We ran r²SCAN on B3AsO6 [P212121] and found that its shear modulus μ is 10 GPa and its Young's modulus is 21 GPa.

We ran r2SCAN+U on Rb2CoTe3O12 [P4332, No. 212] and found that its shear modulus μ is 86 GPa and its Young's modulus is 209 GPa.